ScMgPd$_2$ intermetallic (#123) was studied in DFT (r2SCAN), where its unscreened intraband plasma energy equals 6.25 eV, its lowest principal unscreened plasma frequency equals 6.03 eV, its lowest plasmon frequency equals 9.32 eV, its quasi-static Q$_{LSPR}$ (−ε$_1$/ε$_2$) at 633 nm equals 0.46, its solar absorptance α$_s$ (opaque) equals 35 % and its daylight transmittance of a 10 nm film equals 43 %. Within r2SCAN+U+rVV10, Tl$_2$Cu$_3$Br$_8$ (thallium copper bromide) (#12) is found to have an unscreened intraband plasma energy of 1.69 eV, a lowest principal unscreened plasma frequency of 1.13 eV, a lowest plasmon frequency of 14.99 eV, a quasi-static Q$_{LSPR}$ (−ε$_1$/ε$_2$) at 633 nm of 0.01, a solar absorptance α$_s$ (opaque) of 72 % and a daylight transmittance of a 10 nm film of 80 %. Sr$_3$MgPd$_8$ intermetallic (#160) was studied in DFT (r2SCAN), where its unscreened intraband plasma energy equals 3.28 eV, its lowest principal unscreened plasma frequency equals 3.20 eV, its lowest plasmon frequency equals 8.52 eV, its quasi-static Q$_{LSPR}$ (−ε$_1$/ε$_2$) at 633 nm equals 0.37, its solar absorptance α$_s$ (opaque) equals 42 % and its daylight transmittance of a 10 nm film equals 31 %. Within DFT (r2SCAN), ZrNiZn$_2$ intermetallic (#63) is found to have an unscreened intraband plasma energy of 3.99 eV, a lowest principal unscreened plasma frequency of 3.80 eV, a lowest plasmon frequency of 14.67 eV, a quasi-static Q$_{LSPR}$ (−ε$_1$/ε$_2$) at 633 nm of 0.03, a solar absorptance α$_s$ (opaque) of 40 % and a daylight transmittance of a 10 nm film of 20 %. Within DFT (r2SCAN), Hf6ZrTi2 (P6/mmm) is found to have an unscreened intraband plasma energy of 2.83 eV, a lowest principal unscreened plasma frequency of 2.52 eV, a lowest plasmon frequency of 16.84 eV, a solar absorptance α$_s$ (opaque) of 42 %, a daylight transmittance of a 10 nm film of 18 % and a spectral width of the hyperbolic regime of 0.00 eV. Within DFT (r2SCAN), MnNiRuSn intermetallic (#216) is found to have an unscreened intraband plasma energy of 4.68 eV, a lowest plasmon frequency of 14.28 eV, a solar absorptance α$_s$ (opaque) of 49 %, a daylight transmittance of a 10 nm film of 27 % and a mean interband ε″ (800–2500 nm) of 16. Within DFT (r2SCAN), NbVMoRu intermetallic (#99) is found to have an unscreened intraband plasma energy of 4.28 eV, a lowest principal unscreened plasma frequency of 3.95 eV, a lowest plasmon frequency of 11.07 eV, a quasi-static Q$_{LSPR}$ (−ε$_1$/ε$_2$) at 633 nm of 0.06, a solar absorptance α$_s$ (opaque) of 34 % and a daylight transmittance of a 10 nm film of 12 %. Mg$_5$Pd$_4$Zn$_4$ intermetallic (#87) was studied in DFT (r2SCAN), where its unscreened intraband plasma energy equals 5.91 eV, its lowest principal unscreened plasma frequency equals 5.59 eV, its lowest plasmon frequency equals 9.82 eV, its quasi-static Q$_{LSPR}$ (−ε$_1$/ε$_2$) at 633 nm equals 1.5, its solar absorptance α$_s$ (opaque) equals 22 % and its daylight transmittance of a 10 nm film equals 33 %. Within DFT (r2SCAN), TaW$_6$Mo$_5$ intermetallic (#71) is found to have an unscreened intraband plasma energy of 6.24 eV, a lowest principal unscreened plasma frequency of 5.94 eV, a lowest plasmon frequency of 15.51 eV, a solar absorptance α$_s$ (opaque) of 36 %, a daylight transmittance of a 10 nm film of 17 % and a spectral width of the hyperbolic regime of 0.00 eV. Ti$_3$PdN (titanium palladium nitride) (#221) was studied in DFT (r2SCAN), where its unscreened intraband plasma energy equals 3.39 eV, its lowest plasmon frequency equals 13.36 eV, its quasi-static Q$_{LSPR}$ (−ε$_1$/ε$_2$) at 633 nm equals 0.05, its solar absorptance α$_s$ (opaque) equals 46 %, its daylight transmittance of a 10 nm film equals 21 % and its mean interband ε″ (800–2500 nm) equals 26. Within DFT (r2SCAN), Rh$_6$Ir$_2$Cu intermetallic (#12) is found to have an unscreened intraband plasma energy of 4.40 eV, a lowest principal unscreened plasma frequency of 4.22 eV, a lowest plasmon frequency of 8.95 eV, a quasi-static Q$_{LSPR}$ (−ε$_1$/ε$_2$) at 633 nm of 0.99, a solar absorptance α$_s$ (opaque) of 19 % and a daylight transmittance of a 10 nm film of 10 %. Within r2SCAN+rVV10, TaWSe$_4$ (tantalum tungsten selenide) (#187) is found to have an unscreened intraband plasma energy of 1.73 eV, a lowest principal unscreened plasma frequency of 0.62 eV, a lowest plasmon frequency of 21.56 eV, an interband transition threshold of 1.10 eV, a solar absorptance α$_s$ (opaque) of 67 % and a daylight transmittance of a 10 nm film of 51 %. Within DFT (r2SCAN), CuGaAl intermetallic (#131) is found to have an unscreened intraband plasma energy of 8.26 eV, a lowest principal unscreened plasma frequency of 8.02 eV, a lowest plasmon frequency of 15.06 eV, a solar absorptance α$_s$ (opaque) of 27 %, a daylight transmittance of a 10 nm film of 16 % and a spectral width of the hyperbolic regime of 0.00 eV. Within DFT (r2SCAN), PdInGe (palladium indium germanide) (#216) is found to have an unscreened intraband plasma energy of 6.85 eV, a lowest plasmon frequency of 13.37 eV, a solar absorptance α$_s$ (opaque) of 34 %, a daylight transmittance of a 10 nm film of 15 % and a mean interband ε″ (800–2500 nm) of 15. LaCuGa$_6$ intermetallic (#123) was studied in DFT (r2SCAN), where its unscreened intraband plasma energy equals 4.54 eV, its lowest principal unscreened plasma frequency equals 3.44 eV, its lowest plasmon frequency equals 13.96 eV, its solar absorptance α$_s$ (opaque) equals 35 %, its daylight transmittance of a 10 nm film equals 17 % and its spectral width of the hyperbolic regime equals 0.00 eV. Within DFT (r2SCAN), Sc6Rh2Au (Immm) is found to have an unscreened intraband plasma energy of 1.54 eV, a lowest principal unscreened plasma frequency of 1.24 eV, a lowest plasmon frequency of 11.70 eV, a quasi-static Q$_{LSPR}$ (−ε$_1$/ε$_2$) at 633 nm of 0.13, a solar absorptance α$_s$ (opaque) of 43 % and a daylight transmittance of a 10 nm film of 27 %.